compound  space group  system  method  surface energy σ [J m⁻²]
BaAg$_{2}$(0001)  P6/mmm  outermost layer half a plane of Ba, subsurface 2 Ag  r2SCAN  0.70
AgCuCrF6  C2/c  (11-1) surface, ending in half a plane of Ag over F and Cu  r2SCAN+U  0.55
YZrAs$_{2}$(10$\bar{1}$1)  R$\bar{3}$m  outermost layer half a plane of Y, subsurface As  r2SCAN  1.34
Rb$_{2}$C$_{6}$O$_{4}$Br$_{2}$·2H$_{2}$O(101)  P2$_{1}$/c  outermost layer Br, subsurface half a plane of H and O  r2SCAN+rVV10  0.25
serrabrancaite (MnPO$_{4}$·H$_{2}$O)  -  (010) slab, outermost layer 2 O, subsurface 2 H and P  r2SCAN+U  0.87
La3RhO6  R-3  (14-50) surface, ending in LaO2 over LaRhO2  r2SCAN  1.22
rock-salt LaP  Fm-3m  (110) surface, ending in half a plane of LaP over LaP  r2SCAN+rVV10  1.18
La5Ti5O17  Pnnm  (100) surface, ending in O (out of 5 O) over 4 O (out of 5 O) and O  r2SCAN  1.23
Ca5Si2O8(CO3)  P21/c  (010) surface, ending in half a plane of Ca4O2 over CaO2, CaO4, O2C, SiO, Ca2Si2O2, SiO, O2C, CaO4, CaO2, Ca4O2 and CaO2  r2SCAN  0.81
WMo2  Fmmm  (111) surface, ending in half a plane of W over Mo  r2SCAN  3.40
Zr2GaC  R-3m  (10-11) surface, ending in half a plane of Ga over Zr  r2SCAN  2.06
K$_{3}$AuSn$_{4}$(010)  Pmmn  outermost layer K, subsurface Sn  r2SCAN  0.30
Ta$_{2}$Au(100)  P4$_{2}$/mnm  outermost layer Au, subsurface 2 Ta  r2SCAN  2.45
CaPtSi(010)  P2$_{1}$/c  outermost layer Pt, subsurface CaSi  r2SCAN  1.14
Zr3Al2O  P4132  (110) surface, ending in 2 Zr over 2 Al  r2SCAN  1.86
Ti$_{2}$InN MAX phase(10$\bar{1}$0)  -  outermost layer half a plane of N, subsurface Ti$_{2}$In  r2SCAN  1.89
LaIrSi-type BaPtAs(100)  -  outermost layer Pt, subsurface Ba  r2SCAN+rVV10  0.90
Sr$_{3}$Ga$_{3}$SbSi$_{2}$O$_{14}$(10$\bar{1}$0)  P321  outermost layer O, subsurface Sr  r2SCAN  1.09
C$_{10}$H$_{20}$CaN$_{2}$O$_{8}$S$_{2}$(100)  P$\bar{1}$  outermost layer O, subsurface H (out of OH), half a plane of H, S, C, H, O (out of OH), 2 H, O, C and H  r2SCAN+rVV10  0.32
Mg$_{2}$RhPt(111)  Fm$\bar{3}$m  outermost layer half a plane of Pt, subsurface Mg  r2SCAN  2.00
BaYAgSe$_{3}$(011)  Cmcm  outermost layer Ag, subsurface Se  r2SCAN+rVV10  0.62
ScPtAl(001)  Pnma  outermost layer Sc, subsurface Pt  r2SCAN  1.72
Sn4Te3Se  Cmmm  (010) surface, ending in half a plane of Sn2Te2 over Sn2TeSe  r2SCAN+rVV10  0.41
NiPdTe(100)  Pnma  outermost layer Te, subsurface Ni  r2SCAN  0.81